First-principles data

* Ni<sub>3</sub>In<sub>2</sub>Sn (P6/mmm): r²SCAN+SOC electronic density of states near the Fermi level (within about 0.2 eV) 0.538 states/eV per atom
* TiTaNbAl (F-43m), using the TiTaMoAl cell parameters: SCAN electronic density of states near the Fermi level (within about 0.2 eV) 0.803 states/eV per atom, Fermi-surface average of v<sub>F</sub> 3.256 10⁵ m/s
* Sc5Co4Ni (P4/mmm), +2.4% uniaxial strain along [100]: hybrid DFT (HSE06) (remark: doubtful: the cells may be in different spin or electronic states, so their differences needn't come from the stated change) electronic density of states near the Fermi level (within about 0.2 eV) 0.369 states/eV per atom, spin polarization ratio near the Fermi energy 4.83 %, largest atomic spin magnetic moment 1.515 μB, E<sub>strain</sub> 5.571 meV atom⁻¹
* SrNi<sub>2</sub>B<sub>2</sub>N (I4/mmm), using the SrRh<sub>2</sub>B<sub>2</sub>N cell parameters: MS2 electronic density of states near the Fermi level (within about 0.2 eV) 0.563 states/eV per atom
* CaAlF<sub>6</sub> (Fm-3m), under uniaxial strain of +0.75% in the [111] direction: hybrid DFT (HSE06) electronic density of states near the Fermi level (within about 0.2 eV) 1.220 states/eV per atom, E<sub>strain</sub> 0.071 meV atom⁻¹, uniaxial tensile stress (negative in compression) 0.166 GPa
* Cu<sub>2</sub>HgSnSTe<sub>3</sub> (Cm), at 3 gigapascals: r²SCAN+SOC electronic density of states near the Fermi level (within about 0.2 eV) 0.036 states/eV per atom
* TiTaN (P4/mmm): SCAN+rVV10 electronic density of states near the Fermi level (within about 0.2 eV) 0.328 states/eV per atom, Fermi-surface average of v<sub>F</sub> 3.904 10⁵ m/s
* L12 Pt<sub>3</sub>Pb (Pm-3m): DFT-PBEsol electronic density of states near the Fermi level (within about 0.2 eV) 0.303 states/eV per atom, Fermi-surface average of v<sub>F</sub> 2.964 10⁵ m/s
* Pb<sub>4</sub>GeSn<sub>3</sub> (Amm2), (010) plane strained biaxially by -1.6%: DFT (r2SCAN) electronic density of states near the Fermi level (within about 0.2 eV) 0.146 states/eV per atom, E<sub>strain</sub> 4.322 meV atom⁻¹, average in-plane stress (tensile positive) -1.178 GPa
* TiIr<sub>2</sub>Al (Fm-3m), using the TiCo<sub>2</sub>Al cell parameters: DFT-PBEsol electronic density of states near the Fermi level (within about 0.2 eV) 1.069 states/eV per atom, Fermi-surface average of v<sub>F</sub> 2.496 10⁵ m/s
* Pt2AuIn (P4/mmm): HISS electronic density of states near the Fermi level (within about 0.2 eV) 0.152 states/eV per atom, Fermi-surface average of v<sub>F</sub> 7.259 10⁵ m/s, G<sub>VRH</sub> 72.47 GPa, polycrystalline Young's modulus (Hill) 193.5 GPa, c<sub>11</sub> 262.6 GPa, c<sub>12</sub> 150.8 GPa
* AuPt2Zn (I-4m2): r²SCAN+D3(BJ) electronic density of states near the Fermi level (within about 0.2 eV) 0.517 states/eV per atom, Fermi-surface average of v<sub>F</sub> 4.816 10⁵ m/s
* Hf<sub>3</sub>TaC<sub>2</sub>N<sub>2</sub> (P4/mmm): hybrid DFT (HSE06) electronic density of states near the Fermi level (within about 0.2 eV) 0.236 states/eV per atom
* BePbSb<sub>2</sub> (I-42d), (100) plane strained biaxially by +2%: AM05 electronic density of states near the Fermi level (within about 0.2 eV) 0.149 states/eV per atom, E<sub>strain</sub> 4.544 meV atom⁻¹, average in-plane stress (tensile positive) 1.258 GPa
* MgTaSb (P4/nmm), on the lattice of MgHfSb: DFT (LDA) electronic density of states near the Fermi level (within about 0.2 eV) 0.815 states/eV per atom
* TiCoPtGa (I-4m2), at 2 GPa: DFT-PBEsol electronic density of states near the Fermi level (within about 0.2 eV) 0.444 states/eV per atom, Fermi-surface average of v<sub>F</sub> 2.191 10⁵ m/s
* CdAg (P4/nmm), on the lattice of AuAg: r²SCAN+D4 electronic density of states near the Fermi level (within about 0.2 eV) 0.255 states/eV per atom, Fermi-surface average of v<sub>F</sub> 12.48 10⁵ m/s
* Zr<sub>2</sub>CSi (Pmn2<sub>1</sub>): hybrid DFT (HSE06) electronic density of states near the Fermi level (within about 0.2 eV) 0.220 states/eV per atom
* CuNb<sub>2</sub>Sb<sub>3</sub> (P-4m2), under uniaxial strain of -0.75% in the [001] direction: DFT-PBEsol electronic density of states near the Fermi level (within about 0.2 eV) 0.559 states/eV per atom, E<sub>strain</sub> 0.604 meV atom⁻¹, uniaxial tensile stress (negative in compression) -1.450 GPa
* TiNbCu<sub>2</sub> (P4/mmm): DFT-PBEsol electronic density of states near the Fermi level (within about 0.2 eV) 0.888 states/eV per atom, Fermi-surface average of v<sub>F</sub> 4.345 10⁵ m/s, G<sub>VRH</sub> 54.89 GPa, polycrystalline Young's modulus (Hill) 147.8 GPa, c<sub>11</sub> 195.2 GPa, c<sub>12</sub> 142.6 GPa
* SrPdSb (P-6m2), under uniaxial strain of +2% in the [1-100] direction: hybrid DFT (HSE06) electronic density of states near the Fermi level (within about 0.2 eV) 0.461 states/eV per atom, Fermi-surface average of v<sub>F</sub> 6.429 10⁵ m/s, E<sub>strain</sub> 1.045 meV atom⁻¹, uniaxial tensile stress (negative in compression) 0.699 GPa
* SrMgAgSn<sub>2</sub> (I-4m2), under uniaxial strain of +1.5% in the [001] direction: hybrid DFT (HSE06) electronic density of states near the Fermi level (within about 0.2 eV) 0.197 states/eV per atom, E<sub>strain</sub> 1.610 meV atom⁻¹, uniaxial tensile stress (negative in compression) 1.227 GPa
* TaCrC (P3m1): hybrid DFT (HSE06) electronic density of states near the Fermi level (within about 0.2 eV) 0.292 states/eV per atom, Fermi-surface average of v<sub>F</sub> 5.485 10⁵ m/s, G<sub>VRH</sub> 152.8 GPa, polycrystalline Young's modulus (Hill) 386.0 GPa, c<sub>11</sub> 539.3 GPa, c<sub>12</sub> 136.6 GPa
* VWRhPt (Pmmm), [100]–[001] shear strain: +3%: DFT (LDA) electronic density of states near the Fermi level (within about 0.2 eV) 0.569 states/eV per atom, Fermi-surface average of v<sub>F</sub> 5.661 10⁵ m/s